First-principles data

Within revTPSS, Nb replacing Hf (next to 2 C and 4 N) in Hf₃C₂N (I4/mmm) (substituted fraction x = 1/15) (remark: doubtful: it includes the strain energy of another functional's geometry) is found to have a substitution energy of 1.6 eV.
Within MACE-MPA-0+D3(BJ) (machine-learned potential), Cl replacing S (site 1 of 3) in ZnS (R3m) (substituted fraction x = 1/12) is found to have a substitution energy of 0.2 eV.
Within SevenNet-l3i5 (machine-learned potential), Sb replacing Te (site 5 of 5) in ordered Hg₀.₈Zn₀.₂Te (Cm) (substituted fraction x = 1/15) is found to have a substitution energy of 0.3 eV.
Y replacing K in KBi₂ (Fd-3m) (substituted fraction x = 1/8) was studied in LAK (remark: doubtful: it includes the strain energy of another functional's geometry), where its substitution energy equals 2.1 eV.
Within DFT (PBE), Ag substituting for Mg (4-fold site) in Mg2PtO4 (Imma) (1 in 8) (remark: doubtful: it includes the strain energy of another functional's geometry) is found to have a substitution energy of 5.7 eV.
Within DFT (PBEsol), Sb substituting for Ge in WGeSi (I4mm) (1 in 9) is found to have a substitution energy of 1.6 eV.
Ga replacing Zn (site 1 of 3) in ordered Mg₀.₂₅Zn₀.₇₅O (P3m1) (substituted fraction x = 1/12) was studied in DFT (PBEsol) (remark: doubtful: it includes the strain energy of another functional's geometry), where its substitution energy equals -0.2 eV.
B replacing C in Zr₂CN (R-3m) (substituted fraction x = 1/7) was studied in DFT (PBEsol), where its substitution energy equals 1.0 eV.
Al substituting for Pb (6-fold site) in Rh3Pb2Se2 (R-3m) (1 in 8) was studied in DFT (r2SCAN), where its substitution energy equals -0.4 eV.
Fe substituting for W in TaWCo6 (P4/mmm) (1 in 4) was studied in DFT (PBEsol), where its substitution energy equals 1.1 eV.
Zn replacing Li in rocksalt LiCl (Fm-3m) (substituted fraction x = 1/27) was studied in DFT (PBEsol), where its substitution energy equals 3.9 eV.
Within DFT (LDA), Hg replacing Ga (site 2 of 4) in ordered GaTe₀.₂₅Se₀.₇₅ (P3m1) (substituted fraction x = 1/16) (remark: doubtful: it includes the strain energy of another functional's geometry) is found to have a substitution energy of 0.9 eV.
Within DFT (PBE), Cu substituting for Mg in MgHf2N3I (P4/mmm) (1 in 4) is found to have a substitution energy of 2.7 eV.
Cl replacing S in ordered AlSe₀.₇₅S₀.₂₅ (P3m1) (substituted fraction x = 1/4) was studied in PBE+D3(BJ), where its substitution energy equals 0.9 eV.
Cd replacing Ga (next to 4 Sb) in In₂Ga₂AsSb₃ (P1) (substituted fraction x = 1/8) was studied in SevenNet-l3i5 (machine-learned potential), where its substitution energy equals 0.1 eV.
Si replacing P (site 3 of 6) in Ga₅BP₆ (P3m1) (substituted fraction x = 1/18) was studied in MS2 (remark: doubtful: it includes the strain energy of another functional's geometry), where its substitution energy equals 2.0 eV.